Calculated properties

When the band of the bend of OH bonded to Si (mixed with the motion of the slab's own bonds; Si-O stretch of OH bonded to Si; the 3rd highest in wavenumber of 4 such; one mode per cell) at the reacting site before the step O-H* + Hf(NEtMe)4 → O-Hf(NEtMe)3* + HNEtMe on a-SiO2 surface at a coverage of 4.1 OH/nm² (computational cell 1.5 nm² in area) is calculated with r2SCAN+rVV10 (remark: not checked against measurements; one small patch, and a learned potential made the glass; less sure, as it couples to atoms that were held), the infrared intensity I⊥ (per cell, field perpendicular to the surface plane) is 62 km/mol.

We ran PBEsol on the band of the symmetric Si-H stretch of SiH2 bonded to C and Ge (one mode per cell) at the reacting site after the step SiH3CH3(g) → SiH2CH3* + H* (at neighbouring atoms of two dimers in one row (bare Si and bare Ge)) on bare Si(001) slab with the (2×1) reconstruction (computational cell 2.4 nm² in area) (remark: not checked against measurements; the product may have lower forms) and found that its infrared intensity I⊥ (per cell, field perpendicular to the surface plane) is 24 km/mol.